DFT results

PrCd3P3 [#194] by GW (G0W0@r2SCAN) (remark: 4f levels left out) → calculated VBM–CBM gap 1.1 eV
TlSr2ScBr8 [P2/m] by r2SCAN+rVV10 → average partial charge on thallium by Bader partitioning 0.70 e, average partial charge on strontium by Bader partitioning 1.60 e, average partial charge on scandium by Bader partitioning 1.94 e, average partial charge on bromine by Bader partitioning -0.73 e
La2CoAu [#166] by r²SCAN → density of states at the Fermi level with spin-orbit coupling 0.38 per eV per atom
Cu(CO)(HSO4) [#14] by r2SCAN+rVV10 → EFG tensor eigenvalue Vzz for Cu -3.73 ×10²¹ V/m², ηQ(Cu) 0.09, unsigned quadrupole coupling constant (QCC) of Cu 19.9 MHz, highest-frequency Cu NQR line 9.94 MHz, EFG tensor eigenvalue Vzz for H 2.81 ×10²¹ V/m², ηQ(H) 0.18
CaMg2Ga6 [#71] by r²SCAN → stiffness matrix element C11 91.1 GPa, stiffness matrix element C12 27.6 GPa, stiffness matrix element C13 31.5 GPa, stiffness matrix element C22 120 GPa, stiffness matrix element C23 23.8 GPa, stiffness matrix element C33 152 GPa
SrFe2B6 [#71] by r²SCAN → EFG tensor eigenvalue Vzz for Sr 7.70 ×10²¹ V/m², ηQ(Sr) 0.42, unsigned quadrupole coupling constant (QCC) of Sr 56.8 MHz, highest-frequency Sr NQR line 9.33 MHz, EFG tensor eigenvalue Vzz for Fe -5.07 ×10²¹ V/m², ηQ(Fe) 0.57
Au12In3Ga [#123] by HSE06 → calculated VBM–CBM gap 0.0 eV
Ca4YTe5 [#139] by r2SCAN+rVV10 → density of states at the Fermi level with spin-orbit coupling 0.19 per eV per atom
Pb2GdTaO6 [C2/m] by r²SCAN → conduction-band density-of-states effective mass 0.29 mₑ, effective density of states at the conduction band edge at 300 K 3.9e+18 per cm³, energy of the next same-spin conduction band above the lowest conduction band 1.35 eV, spin splitting between the conduction band edges 0.03 eV, effective mass (holes) 0.93 mₑ, mdh* 1.2 mₑ
Y8PtAs3Te4 [#166] by r2SCAN+rVV10 → density of states at the Fermi level with spin-orbit coupling 0.46 per eV per atom
NbPd2Pt3 [#11] by r²SCAN → density of electronic states at εF 0.54 per eV per atom
RbK2ZrF7 [#8] by r2SCAN shifted to the HSE06 gap → energy at which direct absorption first reaches 1 per micrometre 8.70 eV, calculated onset energy in excess of the band gap Eg 0.27 eV, energy at which direct absorption first reaches 10 per micrometre 9.05 eV, coefficient of direct absorption for 589 nm light 0.00 per μm, theoretical maximum power conversion efficiency of a 0.5 μm thick solar cell from direct absorption 0.0 %